Relaxed structures from a DFT study of the reaction H2S(g) → SH* + H* (dissociative adsorption) at facing atoms of two dimer rows (bare Si and bare Si) on clean Si(001)-2×1

They can include metastable forms and reference structures, such as a clean host or a free molecule. Learned potentials proposed many of the starting structures, and made any amorphous part.

A slab (H34SSi112), relaxed in r2SCAN+rVV10 with the first 64 atoms held:
147
Lattice="15.3748 0 0 0 15.3748 0 0 0 25" pbc="T T F"
H 1.922 0.789 6
H 5.766 0.789 6
H 9.609 0.789 6
H 13.453 0.789 6
H 1.922 3.055 6
H 5.766 3.055 6
H 9.609 3.055 6
H 13.453 3.055 6
H 1.922 4.633 6
H 5.766 4.633 6
H 9.609 4.633 6
H 13.453 4.633 6
H 1.922 6.899 6
H 5.766 6.899 6
H 9.609 6.899 6
H 13.453 6.899 6
H 1.922 8.476 6
H 5.766 8.476 6
H 9.609 8.476 6
H 13.453 8.476 6
H 1.922 10.742 6
H 5.766 10.742 6
H 9.609 10.742 6
H 13.453 10.742 6
H 1.922 12.32 6
H 5.766 12.32 6
H 9.609 12.32 6
H 13.453 12.32 6
H 1.922 14.586 6
H 5.766 14.586 6
H 9.609 14.586 6
H 13.453 14.586 6
Si 1.922 1.922 6.968
Si 5.766 1.922 6.968
Si 9.609 1.922 6.968
Si 13.453 1.922 6.968
Si 1.922 5.766 6.968
Si 5.766 5.766 6.968
Si 9.609 5.766 6.968
Si 13.453 5.766 6.968
Si 1.922 9.609 6.968
Si 5.766 9.609 6.968
Si 9.609 9.609 6.968
Si 13.453 9.609 6.968
Si 1.922 13.453 6.968
Si 5.766 13.453 6.968
Si 9.609 13.453 6.968
Si 13.453 13.453 6.968
Si 0 1.922 8.327
Si 3.844 1.922 8.327
Si 7.687 1.922 8.327
Si 11.531 1.922 8.327
Si 0 5.766 8.327
Si 3.844 5.766 8.327
Si 7.687 5.766 8.327
Si 11.531 5.766 8.327
Si 0 9.609 8.327
Si 3.844 9.609 8.327
Si 7.687 9.609 8.327
Si 11.531 9.609 8.327
Si 0 13.453 8.327
Si 3.844 13.453 8.327
Si 7.687 13.453 8.327
Si 11.531 13.453 8.327
Si 3.861 0.001 9.685
Si 7.624 0 9.683
Si 11.552 0 9.686
Si 15.318 0.002 9.687
Si 3.902 3.843 9.68
Si 7.672 3.842 9.683
Si 11.596 3.844 9.683
Si 15.35 3.84 9.68
Si 3.856 7.688 9.683
Si 7.623 7.689 9.677
Si 11.55 7.688 9.685
Si 15.308 7.689 9.679
Si 3.902 11.53 9.685
Si 7.671 11.531 9.687
Si 11.599 11.53 9.685
Si 15.361 11.531 9.689
Si 9.58 -0.001 10.939
Si 1.94 3.838 10.93
Si 9.641 3.843 10.941
Si 1.885 7.695 10.936
Si 9.577 7.688 10.933
Si 9.643 11.53 10.942
Si 1.898 0.004 10.952
Si 1.951 11.526 10.953
Si 5.737 0 11.143
Si 13.43 0 11.145
Si 5.793 3.839 11.132
Si 13.48 3.847 11.146
Si 5.738 7.692 11.132
Si 13.425 7.689 11.144
Si 5.791 11.532 11.14
Si 13.485 11.525 11.15
Si 1.901 5.759 12.233
Si 1.933 1.931 12.279
Si 9.614 1.921 12.267
Si 9.607 5.769 12.263
Si 1.928 9.606 12.28
Si 9.611 9.604 12.266
Si 1.928 13.455 12.273
Si 9.614 13.453 12.269
Si 5.762 5.764 12.524
Si 5.758 9.61 12.547
Si 5.767 1.924 12.551
Si 13.461 1.923 12.554
Si 13.459 5.77 12.555
Si 13.468 9.602 12.564
Si 5.765 13.454 12.551
Si 13.462 13.452 12.554
Si 3.704 5.681 13.708
Si 0.116 1.824 13.812
Si 7.796 1.812 13.799
Si 3.75 2.044 13.822
Si 11.429 2.027 13.803
Si 11.421 5.668 13.803
Si 0.115 5.893 13.806
Si 7.782 5.869 13.787
Si 0.122 9.478 13.827
Si 7.788 9.503 13.791
Si 3.726 9.696 13.792
Si 11.425 9.708 13.807
Si 3.742 13.348 13.81
Si 11.431 13.348 13.804
Si 0.117 13.553 13.807
Si 7.794 13.559 13.801
Si 2.863 0.008 14.549
Si 10.541 0 14.54
Si 8.675 3.843 14.527
Si 0.99 3.865 14.527
Si 0.999 11.514 14.534
Si 8.678 11.529 14.532
Si 10.529 7.687 14.56
Si 2.997 7.67 14.749
Si 3.228 3.902 15.226
Si 3.221 11.519 15.246
Si 0.639 0 15.257
Si 8.315 -0.001 15.26
Si 10.896 3.847 15.252
Si 0.645 7.674 15.317
Si 8.28 7.684 15.257
Si 10.9 11.529 15.255
H 5.326 7.402 16.461
H 3.906 6.075 16.838
S 4.029 7.442 16.869

A slab (H34SSi112), relaxed in r2SCAN+rVV10 with the first 64 atoms held:
147
Lattice="15.3748 0 0 0 15.3748 0 0 0 25" pbc="T T F"
H 1.922 0.789 6
H 5.766 0.789 6
H 9.609 0.789 6
H 13.453 0.789 6
H 1.922 3.055 6
H 5.766 3.055 6
H 9.609 3.055 6
H 13.453 3.055 6
H 1.922 4.633 6
H 5.766 4.633 6
H 9.609 4.633 6
H 13.453 4.633 6
H 1.922 6.899 6
H 5.766 6.899 6
H 9.609 6.899 6
H 13.453 6.899 6
H 1.922 8.476 6
H 5.766 8.476 6
H 9.609 8.476 6
H 13.453 8.476 6
H 1.922 10.742 6
H 5.766 10.742 6
H 9.609 10.742 6
H 13.453 10.742 6
H 1.922 12.32 6
H 5.766 12.32 6
H 9.609 12.32 6
H 13.453 12.32 6
H 1.922 14.586 6
H 5.766 14.586 6
H 9.609 14.586 6
H 13.453 14.586 6
Si 1.922 1.922 6.968
Si 5.766 1.922 6.968
Si 9.609 1.922 6.968
Si 13.453 1.922 6.968
Si 1.922 5.766 6.968
Si 5.766 5.766 6.968
Si 9.609 5.766 6.968
Si 13.453 5.766 6.968
Si 1.922 9.609 6.968
Si 5.766 9.609 6.968
Si 9.609 9.609 6.968
Si 13.453 9.609 6.968
Si 1.922 13.453 6.968
Si 5.766 13.453 6.968
Si 9.609 13.453 6.968
Si 13.453 13.453 6.968
Si 0 1.922 8.327
Si 3.844 1.922 8.327
Si 7.687 1.922 8.327
Si 11.531 1.922 8.327
Si 0 5.766 8.327
Si 3.844 5.766 8.327
Si 7.687 5.766 8.327
Si 11.531 5.766 8.327
Si 0 9.609 8.327
Si 3.844 9.609 8.327
Si 7.687 9.609 8.327
Si 11.531 9.609 8.327
Si 0 13.453 8.327
Si 3.844 13.453 8.327
Si 7.687 13.453 8.327
Si 11.531 13.453 8.327
Si 7.624 0 9.684
Si 11.551 0 9.685
Si 3.904 3.845 9.688
Si 7.668 3.845 9.689
Si 11.598 3.844 9.682
Si 15.367 3.845 9.691
Si 3.858 7.687 9.685
Si 7.623 7.685 9.678
Si 11.546 7.687 9.683
Si 15.307 7.684 9.677
Si 3.903 11.531 9.68
Si 7.671 11.533 9.682
Si 11.593 11.532 9.68
Si 15.348 11.537 9.676
Si 3.862 15.373 9.688
Si 15.32 15.372 9.688
Si 9.581 0.001 10.94
Si 9.643 3.844 10.938
Si 1.884 7.675 10.935
Si 9.576 7.686 10.937
Si 1.938 11.538 10.924
Si 9.639 11.531 10.939
Si 1.956 3.855 10.963
Si 1.901 15.368 10.957
Si 5.738 0.001 11.148
Si 13.429 0 11.141
Si 13.486 3.846 11.141
Si 5.74 7.679 11.136
Si 13.422 7.684 11.137
Si 5.795 11.536 11.134
Si 13.478 11.531 11.136
Si 5.79 3.847 11.151
Si 1.89 9.616 12.22
Si 1.929 1.92 12.276
Si 9.615 1.924 12.267
Si 1.938 5.775 12.298
Si 9.613 5.766 12.267
Si 9.604 9.608 12.264
Si 1.938 13.436 12.285
Si 9.616 13.453 12.266
Si 13.46 1.922 12.549
Si 5.769 9.608 12.525
Si 13.449 9.608 12.538
Si 13.457 13.45 12.547
Si 5.767 1.923 12.56
Si 5.758 5.769 12.567
Si 13.464 5.768 12.55
Si 5.772 13.45 12.556
Si 3.698 9.685 13.682
Si 0.113 1.82 13.802
Si 7.802 1.816 13.805
Si 3.74 2.028 13.819
Si 11.432 2.032 13.801
Si 3.729 5.702 13.832
Si 11.432 5.66 13.799
Si 0.109 5.892 13.817
Si 7.798 5.871 13.801
Si 0.096 9.479 13.788
Si 7.787 9.5 13.799
Si 11.423 9.714 13.794
Si 3.756 13.333 13.833
Si 11.431 13.344 13.803
Si 0.109 13.546 13.808
Si 7.802 13.559 13.802
Si 10.553 0.001 14.538
Si 8.692 3.845 14.538
Si 0.983 3.859 14.536
Si 10.543 7.686 14.538
Si 0.969 11.501 14.52
Si 8.683 11.527 14.53
Si 2.856 15.368 14.552
Si 2.972 7.729 14.786
Si 3.214 11.453 15.205
Si 8.328 0 15.26
Si 10.918 3.847 15.264
Si 3.202 3.856 15.25
Si 0.61 7.701 15.302
Si 8.315 7.686 15.261
Si 10.906 11.525 15.257
Si 0.629 15.371 15.252
H 3.744 9.618 16.637
S 3.959 8.232 16.856
H 2.852 8.109 17.62

A slab (H36SSi112), relaxed in r2SCAN+rVV10 with the first 64 atoms held:
149
Lattice="15.3748 0 0 0 15.3748 0 0 0 25" pbc="T T F"
H 1.922 0.789 6
H 5.766 0.789 6
H 9.609 0.789 6
H 13.453 0.789 6
H 1.922 3.055 6
H 5.766 3.055 6
H 9.609 3.055 6
H 13.453 3.055 6
H 1.922 4.633 6
H 5.766 4.633 6
H 9.609 4.633 6
H 13.453 4.633 6
H 1.922 6.899 6
H 5.766 6.899 6
H 9.609 6.899 6
H 13.453 6.899 6
H 1.922 8.476 6
H 5.766 8.476 6
H 9.609 8.476 6
H 13.453 8.476 6
H 1.922 10.742 6
H 5.766 10.742 6
H 9.609 10.742 6
H 13.453 10.742 6
H 1.922 12.32 6
H 5.766 12.32 6
H 9.609 12.32 6
H 13.453 12.32 6
H 1.922 14.586 6
H 5.766 14.586 6
H 9.609 14.586 6
H 13.453 14.586 6
Si 1.922 1.922 6.968
Si 5.766 1.922 6.968
Si 9.609 1.922 6.968
Si 13.453 1.922 6.968
Si 1.922 5.766 6.968
Si 5.766 5.766 6.968
Si 9.609 5.766 6.968
Si 13.453 5.766 6.968
Si 1.922 9.609 6.968
Si 5.766 9.609 6.968
Si 9.609 9.609 6.968
Si 13.453 9.609 6.968
Si 1.922 13.453 6.968
Si 5.766 13.453 6.968
Si 9.609 13.453 6.968
Si 13.453 13.453 6.968
Si 0 1.922 8.327
Si 3.844 1.922 8.327
Si 7.687 1.922 8.327
Si 11.531 1.922 8.327
Si 0 5.766 8.327
Si 3.844 5.766 8.327
Si 7.687 5.766 8.327
Si 11.531 5.766 8.327
Si 0 9.609 8.327
Si 3.844 9.609 8.327
Si 7.687 9.609 8.327
Si 11.531 9.609 8.327
Si 0 13.453 8.327
Si 3.844 13.453 8.327
Si 7.687 13.453 8.327
Si 11.531 13.453 8.327
Si 3.86 0 9.69
Si 7.623 0 9.683
Si 11.547 0 9.687
Si 15.313 0 9.682
Si 3.898 3.843 9.687
Si 7.669 3.842 9.687
Si 11.584 3.843 9.685
Si 15.358 3.843 9.687
Si 3.872 7.687 9.679
Si 7.631 7.687 9.677
Si 11.557 7.687 9.678
Si 15.316 7.687 9.676
Si 3.898 11.532 9.686
Si 7.67 11.533 9.685
Si 11.583 11.532 9.685
Si 15.356 11.533 9.685
Si 1.889 -0.001 10.947
Si 9.576 -0.001 10.943
Si 1.901 7.686 10.923
Si 9.589 7.687 10.926
Si 1.945 3.848 10.958
Si 9.631 3.848 10.956
Si 1.943 11.528 10.952
Si 9.631 11.526 10.956
Si 5.74 0 11.148
Si 13.428 -0.001 11.143
Si 5.79 3.837 11.138
Si 13.476 3.84 11.135
Si 5.751 7.686 11.135
Si 13.435 7.687 11.135
Si 5.791 11.539 11.135
Si 13.475 11.535 11.134
Si 1.923 1.92 12.281
Si 9.614 1.918 12.276
Si 1.95 5.781 12.262
Si 9.641 5.779 12.261
Si 1.946 9.596 12.253
Si 9.64 9.595 12.26
Si 1.925 13.453 12.281
Si 9.612 13.455 12.277
Si 5.756 5.759 12.538
Si 13.436 5.76 12.536
Si 5.758 9.617 12.532
Si 13.434 9.615 12.535
Si 5.773 1.921 12.561
Si 13.46 1.921 12.551
Si 5.774 13.454 12.559
Si 13.46 13.452 12.55
Si 0.106 1.808 13.82
Si 7.804 1.803 13.819
Si 3.743 2.024 13.815
Si 11.436 2.02 13.806
Si 3.728 5.71 13.789
Si 11.413 5.714 13.795
Si 0.102 5.809 13.757
Si 7.798 5.804 13.76
Si 0.102 9.565 13.753
Si 7.797 9.568 13.759
Si 3.728 9.671 13.771
Si 11.412 9.661 13.794
Si 3.746 13.354 13.815
Si 11.435 13.353 13.806
Si 0.106 13.565 13.82
Si 7.801 13.569 13.822
Si 1.032 3.818 14.539
Si 8.734 3.813 14.537
Si 1.032 11.555 14.535
Si 8.732 11.559 14.537
Si 2.848 0.001 14.556
Si 10.552 -0.001 14.553
Si 0.801 7.689 15.001
Si 3.217 7.696 14.953
Si 8.478 7.686 15.013
Si 10.881 7.687 14.977
Si 3.243 3.867 15.232
Si 10.948 3.86 15.227
Si 3.249 11.505 15.226
Si 10.946 11.513 15.228
Si 0.619 -0.001 15.281
Si 8.325 -0.001 15.281
H 0.254 7.691 16.388
H 7.911 7.687 16.39
H 11.392 7.688 16.379
S 4.12 7.639 16.907
H 3.948 8.959 17.133

A slab (H34SSi112), relaxed in r2SCAN+rVV10 with the first 64 atoms held:
147
Lattice="15.3748 0 0 0 15.3748 0 0 0 25" pbc="T T F"
H 1.922 0.789 6
H 5.766 0.789 6
H 9.609 0.789 6
H 13.453 0.789 6
H 1.922 3.055 6
H 5.766 3.055 6
H 9.609 3.055 6
H 13.453 3.055 6
H 1.922 4.633 6
H 5.766 4.633 6
H 9.609 4.633 6
H 13.453 4.633 6
H 1.922 6.899 6
H 5.766 6.899 6
H 9.609 6.899 6
H 13.453 6.899 6
H 1.922 8.476 6
H 5.766 8.476 6
H 9.609 8.476 6
H 13.453 8.476 6
H 1.922 10.742 6
H 5.766 10.742 6
H 9.609 10.742 6
H 13.453 10.742 6
H 1.922 12.32 6
H 5.766 12.32 6
H 9.609 12.32 6
H 13.453 12.32 6
H 1.922 14.586 6
H 5.766 14.586 6
H 9.609 14.586 6
H 13.453 14.586 6
Si 1.922 1.922 6.968
Si 5.766 1.922 6.968
Si 9.609 1.922 6.968
Si 13.453 1.922 6.968
Si 1.922 5.766 6.968
Si 5.766 5.766 6.968
Si 9.609 5.766 6.968
Si 13.453 5.766 6.968
Si 1.922 9.609 6.968
Si 5.766 9.609 6.968
Si 9.609 9.609 6.968
Si 13.453 9.609 6.968
Si 1.922 13.453 6.968
Si 5.766 13.453 6.968
Si 9.609 13.453 6.968
Si 13.453 13.453 6.968
Si 0 1.922 8.327
Si 3.844 1.922 8.327
Si 7.687 1.922 8.327
Si 11.531 1.922 8.327
Si 0 5.766 8.327
Si 3.844 5.766 8.327
Si 7.687 5.766 8.327
Si 11.531 5.766 8.327
Si 0 9.609 8.327
Si 3.844 9.609 8.327
Si 7.687 9.609 8.327
Si 11.531 9.609 8.327
Si 0 13.453 8.327
Si 3.844 13.453 8.327
Si 7.687 13.453 8.327
Si 11.531 13.453 8.327
Si 3.862 0 9.688
Si 7.624 0 9.681
Si 11.547 0 9.688
Si 15.313 0 9.682
Si 3.898 3.843 9.684
Si 7.67 3.842 9.685
Si 11.581 3.843 9.686
Si 15.358 3.843 9.687
Si 3.868 7.687 9.682
Si 7.635 7.687 9.681
Si 11.555 7.687 9.679
Si 15.318 7.687 9.678
Si 3.898 11.532 9.683
Si 7.671 11.533 9.683
Si 11.58 11.532 9.686
Si 15.356 11.533 9.684
Si 1.892 -0.001 10.943
Si 9.575 0 10.942
Si 1.898 7.686 10.934
Si 9.593 7.687 10.937
Si 1.946 3.848 10.956
Si 9.629 3.847 10.96
Si 1.944 11.529 10.95
Si 9.629 11.529 10.96
Si 5.741 0 11.145
Si 13.429 0 11.142
Si 5.79 3.836 11.132
Si 13.476 3.835 11.133
Si 5.751 7.687 11.135
Si 13.434 7.686 11.134
Si 5.791 11.54 11.129
Si 13.475 11.539 11.133
Si 1.927 1.918 12.275
Si 9.608 1.917 12.276
Si 1.955 5.779 12.272
Si 9.638 5.778 12.272
Si 1.951 9.599 12.262
Si 9.637 9.596 12.271
Si 1.929 13.454 12.275
Si 9.608 13.458 12.277
Si 5.756 5.754 12.531
Si 13.435 5.757 12.531
Si 5.758 9.621 12.526
Si 13.432 9.616 12.529
Si 5.773 1.921 12.555
Si 13.46 1.919 12.553
Si 5.774 13.453 12.554
Si 13.459 13.455 12.552
Si 0.113 1.804 13.813
Si 7.797 1.801 13.82
Si 3.746 2.025 13.808
Si 11.431 2.017 13.803
Si 3.739 5.701 13.791
Si 11.423 5.697 13.797
Si 0.092 5.799 13.763
Si 7.789 5.801 13.761
Si 0.09 9.57 13.759
Si 7.789 9.574 13.761
Si 3.736 9.679 13.773
Si 11.422 9.677 13.796
Si 3.748 13.35 13.809
Si 11.431 13.358 13.804
Si 0.112 13.566 13.812
Si 7.796 13.574 13.82
Si 2.859 0.001 14.549
Si 10.54 0 14.546
Si 1.038 3.815 14.538
Si 8.722 3.809 14.531
Si 1.034 11.554 14.533
Si 8.721 11.565 14.531
Si 0.833 7.686 14.935
Si 3.247 7.695 14.946
Si 10.856 7.687 14.896
Si 8.475 7.687 15.006
Si 3.253 3.862 15.237
Si 10.934 3.85 15.229
Si 3.253 11.508 15.232
Si 10.933 11.524 15.227
Si 8.317 0 15.287
Si 0.634 15.372 15.273
H 7.928 7.687 16.39
S 4.144 7.644 16.901
H 3.979 8.965 17.121
